## TiPt3S4Se4 in P2/m
LDA results
remark: doubtful: it includes the strain energy of another functional's geometry
heat of formation: -0.60 eV atom⁻¹

## WSeTe, two-dimensional crystal, isotropic in-plane strain of +2.4%
MACE-MPA-0 (machine-learned potential) results
strain-induced change in total energy: 17.05 meV per atom
mean normal membrane stress (tension positive): 3.227 N/m

## Hf3ZrO8 in C2/c
SevenNet-l3i5 (machine-learned potential) results
frequency of the highest optical mode at Γ in the computed cell: 699.0 1/cm
energy relative to the P-4m2 ordering: -1.265 meV per atom

## orthorhombic PtNi3Si4 (platinum nickel silicide) in Pmc21, under uniaxial strain of +1% in the [100] direction
SevenNet-l3i5 (machine-learned potential) results
strain-induced change in total energy: 0.323 meV per atom
uniaxial stress (tension positive): 0.818 GPa

## TlPbI3 in Pm-3m, at 2 GPa
GGA-PBEsol results
hole effective mass (harmonic mean over directions): 0.087 m_0

## tetragonal intermetallic NbMoRu6 in P4/mmm, biaxially strained by +3% in the (001) plane, cell otherwise fixed
LAK results
electronic density of states near the Fermi level (within about 0.2 eV): 1.071 states/eV per atom

## tetragonal Bi2RuAlO6 (bismuth ruthenium aluminum oxide) in I4/m
LAK results
remark: doubtful: it includes the strain energy of another functional's geometry
heat of formation: -1.62 eV atom⁻¹

## tetragonal In5P3Sb2 in I-4m2
GGA-PBEsol results
C44: 32.59 GPa
isotropic Poisson ratio (VRH): 0.298
Vickers hardness predicted by an empirical model: 3.876 GPa
longitudinal sound speed in the polycrystalline material: 4.125 km s⁻¹
transverse elastic wave velocity in the polycrystal: 2.212 km s⁻¹
Debye characteristic temperature from elastic data: 239.9 K